Simulation summary

| crystal | symmetry | theory | principal EFG component Vzz at the Zr site [×10²¹ V/m²] | asymmetry parameter of the electric field gradient at Zr | size of the Zr NMR quadrupolar coupling CQ [MHz] | highest Zr NQR frequency [MHz] |
|---|---|---|---|---|---|---|
| Rb2Y2ZrS6 | C2/m | r²SCAN+rVV10 | -0.74 | 0.45 | 3.14 | 0.907 |